* Mg4CeNdSi4 (I4/mmm): PBEsol (remark: doubtful: the average over energy may be far from the value at the Fermi level itself, and can even change the other way) near-Fermi-level density of states (DOS, window half-width ≈ 0.4 eV) 1.605 states/eV per atom
* Y$_{2}$PdGa$_{2}$ (C2/m), Zn substituting for Ga (4-fold site), 12.5% Zn doping: vdW-DF-cx near-Fermi-level density of states (DOS, window half-width ≈ 0.4 eV) 0.760 states/eV per atom
* Ta3Mo5 (Cmmm), neutral Mo-on-Ta antisite (site 2 of 2), 32-atom cell: HSE06 near-Fermi-level density of states (DOS, window half-width ≈ 0.4 eV) 0.446 states/eV per atom
* Hf$_{2}$CSe (R3m), Mo substituting for Hf (site 1 of 2), site fraction 1/14: PBEsol near-Fermi-level density of states (DOS, window half-width ≈ 0.4 eV) 0.277 states/eV per atom
* 6R-TaS$_{2}$ (R3m), Te substituting for S (site 1 of 4), site fraction 1/16: PBEsol+D3(BJ) (remark: doubtful: the cells may differ in a second way, such as a distortion that only some of them made, so their differences needn't come from the stated change) near-Fermi-level density of states (DOS, window half-width ≈ 0.4 eV) 0.483 states/eV per atom
* CaRh$_{3}$Ga$_{2}$ (P6/mmm): r²SCAN near-Fermi-level density of states (DOS, window half-width ≈ 0.4 eV) 0.532 states/eV per atom
* HfMn$_{4}$In (F$\bar{4}$3m): r2SCAN+rVV10 near-Fermi-level density of states (DOS, window half-width ≈ 0.4 eV) 0.610 states/eV per atom, spin polarisation near the Fermi level -6.13 %, maximum site-projected spin moment 3.610 Bohr magnetons
* La$_{2}$AuCu$_{2}$ (P4/mbm): mBEEF near-Fermi-level density of states (DOS, window half-width ≈ 0.4 eV) 0.738 states/eV per atom
* RhCu$_{4}$ (I4/m): BEEF-vdW near-Fermi-level density of states (DOS, window half-width ≈ 0.4 eV) 0.586 states/eV per atom
* Ta$_{5}$Al$_{3}$ (Cmmm), Si substituting for Al (next to 4 Al and 8 Ta), site fraction 1/12: LDA near-Fermi-level density of states (DOS, window half-width ≈ 0.4 eV) 0.591 states/eV per atom
* Cu$_{3}$AsS$_{2}$Se$_{2}$ (Fmm2), W substituting for As, site fraction 1/4: SOGGA near-Fermi-level density of states (DOS, window half-width ≈ 0.4 eV) 0.280 states/eV per atom
* Ta2NbSi2 (P4/mbm), W substituting for Nb, 1 in 6: SOGGA near-Fermi-level density of states (DOS, window half-width ≈ 0.4 eV) 0.555 states/eV per atom
* In$_{4}$AlN$_{3}$P$_{2}$ (R3m), C substituting for N (next to 4 In), 11.1% C doping: r2SCAN+SOC near-Fermi-level density of states (DOS, window half-width ≈ 0.4 eV) 0.092 states/eV per atom
* Sc$_{6}$CoTe$_{2}$ (P$\bar{6}$2m): r²SCAN near-Fermi-level density of states (DOS, window half-width ≈ 0.4 eV) 1.024 states/eV per atom
* ScPd$_{5}$Te (P4/mmm), I substituting for Te, site fraction 1/4: optB88-vdW near-Fermi-level density of states (DOS, window half-width ≈ 0.4 eV) 0.427 states/eV per atom
* Ca$_{2}$Mg$_{5}$As$_{3}$N$_{2}$ (I4/mmm), Si substituting for As (12-fold site), site fraction 1/12: HSE06 near-Fermi-level density of states (DOS, window half-width ≈ 0.4 eV) 0.302 states/eV per atom
* Ti$_{2}$MoC$_{2}$Si (P$\bar{6}$m2), neutral interstitial Ti, supercell of 48 atoms: r²SCAN near-Fermi-level density of states (DOS, window half-width ≈ 0.4 eV) 0.377 states/eV per atom
* NbNi$_{2}$Al (P4/mmm): r2SCAN+SOC near-Fermi-level density of states (DOS, window half-width ≈ 0.4 eV) 0.658 states/eV per atom
* Au7GaSn2Sb2 (I4/mmm), neutral Sn-on-Au antisite (12-fold site), 24-atom cell: PBEsol near-Fermi-level density of states (DOS, window half-width ≈ 0.4 eV) 0.468 states/eV per atom
* Ta$_{2}$Ge (Pnma): PBEsol near-Fermi-level density of states (DOS, window half-width ≈ 0.4 eV) 0.381 states/eV per atom
* CaTiSb$_{2}$ (R3m), Sc substituting for Ca, site fraction 1/7: HSE06 near-Fermi-level density of states (DOS, window half-width ≈ 0.4 eV) 0.373 states/eV per atom
* Nb$_{3}$MnSe$_{6}$ (P6$_{3}$22), Sb substituting for Nb (site 2 of 2), site fraction 1/12: r²SCAN near-Fermi-level density of states (DOS, window half-width ≈ 0.4 eV) 0.386 states/eV per atom, total magnetic moment per cell 17.79 Bohr magnetons, maximum site-projected spin moment 4.368 Bohr magnetons
* CaPd$_{4}$Al$_{6}$ (P$\bar{6}$m2): mBEEF near-Fermi-level density of states (DOS, window half-width ≈ 0.4 eV) 0.337 states/eV per atom
* Ca$_{2}$Nb$_{3}$O$_{8}$ (C2/m), Ta substituting for Nb (site 2 of 2), site fraction 1/6: r2SCAN+SOC (remark: doubtful: the average over energy may be far from the value at the Fermi level itself, and can even change the other way) near-Fermi-level density of states (DOS, window half-width ≈ 0.4 eV) 0.165 states/eV per atom
* Y8GaP3Se4 (R-3m), neutral P vacancy, 32-atom cell: HSE06 near-Fermi-level density of states (DOS, window half-width ≈ 0.4 eV) 0.287 states/eV per atom
* ordered SnS$_{1.75}$Te$_{0.25}$ (Pm): rev-vdW-DF2 near-Fermi-level density of states (DOS, window half-width ≈ 0.4 eV) 0.111 states/eV per atom
* Ba$_{2}$Ag$_{4}$Sn$_{3}$Bi (P$\bar{4}$m2), In substituting for Sn (4-fold site), site fraction 1/12: HSE06 near-Fermi-level density of states (DOS, window half-width ≈ 0.4 eV) 0.395 states/eV per atom
* Y$_{2}$SbTe (P4/mmm): HSE06 (remark: doubtful) near-Fermi-level density of states (DOS, window half-width ≈ 0.4 eV) 0.305 states/eV per atom
* ordered Ge$_{1.75}$Si$_{1.25}$C (P1), B substituting for C (site 1 of 4), site fraction 1/8: HISS near-Fermi-level density of states (DOS, window half-width ≈ 0.4 eV) 0.058 states/eV per atom
* Ca$_{3}$Pt$_{4}$Si$_{2}$ (C2/m): LDA near-Fermi-level density of states (DOS, window half-width ≈ 0.4 eV) 0.487 states/eV per atom
* Mn5Si3-type Nb$_{5}$Si$_{3}$: optB86b-vdW near-Fermi-level density of states (DOS, window half-width ≈ 0.4 eV) 0.718 states/eV per atom
* La$_{8}$Sb$_{2}$Te$_{4}$SeS (C2/m): PBEsol near-Fermi-level density of states (DOS, window half-width ≈ 0.4 eV) 0.539 states/eV per atom, Voigt–Reuss–Hill shear modulus 31.48 GPa, Young's modulus (Voigt–Reuss–Hill average) 81.17 GPa, ΔH$_{mix}$ relative to La$_{4}$SbTe$_{2}$Se (P2/m) and La$_{4}$SbTe$_{2}$S (P2/m) 0.492 meV/atom, ν$_{H}$ 0.289, v$_{L}$ (polycrystal) 4.020 km/s